Simulation summary

Formula & Space group & Method & Result \\
\hline
Pd₂ScLaGe₂ & P-3m1, No. 164 & r2SCAN & NN Pd–Ge separation 2.55 Å; NN Sc–Pd separation 2.84 Å; NN La–Ge separation 3.25 Å \\
AlNi₉Y₂ & Cmmm, No. 65 & r2SCAN & distance between nearest nickel atoms 2.42 Å; NN Ni–Al separation 2.43 Å; NN Y–Ni separation 2.78 Å \\
InCo₄O₈ & C2/m, No. 12 & r²SCAN+U & NN Co–O separation 1.83 Å; NN In–O separation 2.17 Å \\
Ba2Rh3Bi5 & Ibam & r²SCAN+rVV10 & NN Rh–Bi separation 2.69 Å; NN Ba–Bi separation 3.36 Å \\
Ba2Cd(OH)6 & P21/c & r2SCAN & NN O–H separation 0.97 Å; NN Cd–O separation 2.24 Å; NN Ba–O separation 2.69 Å \\
Cu₂Pt₇Pd₃ & P2/m, No. 10 & r2SCAN & distance between nearest platinum atoms 2.49 Å; NN Pt–Cu separation 2.54 Å; distance between nearest palladium atoms 2.71 Å \\
Bi₂Mg & C2/m, No. 12 & r²SCAN+rVV10 & NN Mg–Bi separation 3.06 Å; distance between nearest bismuth atoms 3.15 Å \\
Na2LiP & P63/mmc & r2SCAN & NN Li–P separation 2.63 Å; distance between nearest sodium atoms 2.92 Å \\